Computed values

Calculations on ZnEt2 adsorbed on bare GaN(10-10) (associative (non-dissociative) adsorption at 0.55 nm⁻²) with r2SCAN+rVV10 (remark: at best metastable, as a reacted form is lower in r2SCAN+rVV10) yield a d_min(Zn_ads-N_surf) of 2.12 Å, a largest adsorption-induced change in Zn-C bond length of 0.079 Å, a largest adsorption-induced change in C-H bond length of 0.021 Å and a largest Δd(C-C) on adsorption of -0.014 Å.